Simulation summary

## thermal ALD cycle MoI4/purge/CH3CH2I/purge/H2/purge for Mo growth on Mo(110), doses: 10 Pa for 2 s then 100 Pa for 10 s then 100 Pa for 10 s, with 5 s purges
a mean-field microkinetic model on RPBE//rev-vdW-DF2 (worse than guessing on published processes) results
remark: this model missed its lab check; unlimited, CVD-like growth from an endless supply of gas, with solid C favoured
net Mo atom uptake per ALD cycle at 400 °C: 1500 atoms/nm²